{"compound": "TiTaN2", "space_group": "P4/mmm", "system": "+1% biaxial strain in the (001) plane", "method": "AM05", "DOS near E_F (about ±0.2 eV) [states/eV per atom]": 0.445, "mean biaxial stress (tension positive) [GPa]": 7.411}